Fe1 In1 Li1 O6 W1 in No. 1, temperature: 300 | r2SCAN+U | 4-phonon to total scattering rate ratio τ_4ph⁻¹/τ_tot⁻¹ for heat-carrying modes (phonon BTE, r2SCAN+U, 300 K): 4.7 % | MFP above which phonons contribute half of κL at 300 K from the Boltzmann transport equation with r²SCAN+U: 32.3 nm